Simulation summary

r2SCAN on r2SCAN+rVV10 geometries predicts that a C atom (in C2H5Zn; bonded to 2 H, C and Zn) of the adsorbed product of the step O-H* + ZnEt2 → O-ZnEt* + C2H6 on hydroxylated α-Al2O3(0001), with 15.3 bridging OH per nm² (coverage 0.73 per nm²) (remark: the product may have lower forms) has a ground-state q_Bader(C) of -0.25 e, a Q_Bader of C (final state, incl. core-hole charge) of -1.10 e and a Bader electrons gained by the adsorbate upon core-hole creation (overestimates the charge transfer) of 0.16.
detailed balance with unit sticking on rev-vdW-DF2 gives SiCl3CH2CHCH2 on the Si-terminated IrSi(011) surface (axes b < a < c) (remark: this method missed its lab check on binding energies) a log10 of the desorption rate constant in s⁻¹ at 200 °C of 5.9, a log10 of the desorption rate constant in s⁻¹ at 300 °C of 8.2 and a log10 of the desorption rate constant in s⁻¹ at 400 °C of 9.8.
r2SCAN meta-GGA predicts that a substitutional Mo impurity at the Zn site in zinc monoxide has a Mo–O nearest-neighbour bond length for charge +4 of 1.76 angstrom, a magnitude of the Mo displacement from its lattice site for defect charge +4 of 0.03 angstrom, a Mo–O nearest-neighbour bond length for charge +3 of 1.81 angstrom, a magnitude of the Mo displacement from its lattice site for defect charge +3 of 0.29 angstrom, a Mo–O nearest-neighbour bond length for charge +2 of 1.93 angstrom and a magnitude of the Mo displacement from its lattice site for defect charge +2 of 0.17 angstrom.
rev-vdW-DF2 predicts that CHNH* → CNH* + H* on the Si-terminated NiSi2(111) surface has a C-H bond length in the transition state (breaking bond) of 1.68 angstrom, a TS imaginary mode frequency with a frozen slab (absolute value) of 955 cm⁻¹, a total net Bader charge of the adsorbed species in the TS geometry of -1.73 e and a zero-point energy correction to the forward activation energy of -0.15 eV.
r2SCAN ΔSCF on r2SCAN+rVV10 geometries gives a Cl atom (in Cl3Hf; bonded to Hf; Cl-Hf 2.29 Å; one of 2 alike) of the adsorbed product of the step Si-H* + HfCl4 → Si-HfCl3* + HCl on Si-terminated (0001) surface of 4H-SiC with one hydrogen atom adsorbed on each terminal Si (adsorbed at a surface density of 1.02 × 10¹⁴ per cm²) (remark: its lab check passed, but had no case like this; the product may have lower forms) a BE(Cl 2p3/2) relative to E_vac of the surface prior to adsorption (single-line experimental calibration) of 204.55 eV.
a collision-limit estimate on ωB97M(2)//PBE0-D3(BJ) gives the gas-phase reaction GaBr3(NH2Me) → GaBr3 + MeNH2 (remark: not checked against measurements) an upper-limit estimate of log10(k∞ / s⁻¹) at T = 200 °C of 2.4, an upper-limit estimate of log10(k∞ / s⁻¹) at T = 300 °C of 5.2 and an upper-limit estimate of log10(k∞ / s⁻¹) at T = 400 °C of 7.1.
r2SCAN meta-GGA gives iridium (space group Fm-3m, cubic) an average volume per atom of 14.3 Å³ per atom.
DFT (PBEsol) predicts that ZrO2:Y (monoclinic P21/c, 12.5 cat.% Y, compensating V_O at 3.12% of O sites, dopants sequentially filling adjacent cation planes ⊥ polar-phase c axis) (Zr28Y4O62 supercell, cell shape and volume relaxed to zero stress) (remark: not checked against measurements) has a theoretical energy gap (counting any defect levels) of 3.57 eV.